| Compound | Symmetry | Case | Theory | Result |
|---|---|---|---|---|
| ZnInGeAs3 | Cm, No. 8 | (20-1)-oriented surface, terminated by half a layer of Zn, with As beneath | r2SCAN+rVV10 | mean specific surface energy 0.92 J/m^2; average isotropic surface stress (positive = tensile) 0.9 N/m |
| double perovskite LiLa2SbO6 | - | (011)-oriented surface, terminated by half a layer of Li, with O beneath | r2SCAN meta-GGA | mean specific surface energy 0.94 J/m^2; energy of occupied surface states above the valence band maximum 0.15 eV; depth of empty surface states below the conduction band minimum 0.36 eV; average isotropic surface stress (positive = tensile) -0.7 N/m |
| GdZnTl | P63/mmc, No. 194 | (10-11)-oriented surface, Gd-terminated, with Zn beneath and, on the other side, Zn-terminated, with Tl beneath | r2SCAN meta-GGA | mean specific surface energy 1.10 J/m^2; average isotropic surface stress (positive = tensile) 0.8 N/m |
| SrRh2 | Fd-3m | (100) surface, ending in Sr over 2 Rh and, on the other side, ending in 2 Rh over Sr | r2SCAN meta-GGA | mean specific surface energy 1.42 J/m^2; average isotropic surface stress (positive = tensile) 1.7 N/m |